We ran ωB97M-V//ωB97X-D3(BJ) on the gas-phase dissociation ZrCl2(OiPr)⁻ → ZrCl2⁻ + OiPr (remark: not checked against measurements) and found that its 0 K dissociation energy is 4.73 eV.

When H⁺ release by C2H4N3⁺ in water to form its conjugate base C2H3N3 (ligand, in any protonation state: 1,2,4-triazole) is calculated with LC-ωPBE-D3(BJ)/SMD//B3LYP-D4 with no outer waters and a literature proton hydration energy (remark: the same calculation in ωB97M-V/SMD missed its lab check; the method's mean absolute error on like measurements is 3.8 log units), the pK_a at 25 °C is 2.1.

We ran optB88-vdW//rev-vdW-DF2 on F-precovered Ir(111) (11.6 F per nm²) with adsorbed SiH(CH3)3 (1.03 nm² surface supercell) (remark: the same calculation in rev-vdW-DF2 missed its lab check on clean surfaces; an adsorbed state may be short-lived) and found that its surface binding energy of the adsorbate, Eb (negative if bound) is -2.42 eV.

We ran rev-vdW-DF2 on the formation of cyclo[C(CHCH3)CHCHCHCH]* and H* from adsorbed C5H4Et on Co(0001) (remark: not checked against measurements) and found that its reaction energy relative to isolated adsorbed species, without coadsorbate interactions is -0.19 eV.